First-principles data

With r2SCAN+rVV10, we obtain for the etch step COF2(g) → COF (on 1 O and 1 Ti) + F (on 1 Ti) (COF2 breaking its C-F bond) on bare anatase TiO2(001) (1.28 nm² cell) (remark: the saddle covers only a later part of the step; the surface is metastable, as it has a lower form) a q$_{TS}$(Ti) of the reacting atom (Bader) of 2.35 e, a q$_{TS}$(O) of the reacting atom (Bader) of -1.26 e, a q$_{TS}$(C) of the reacting atom (Bader) of 2.35 e and a q$_{TS}$(F) of the reacting atom (Bader) of -0.63 e.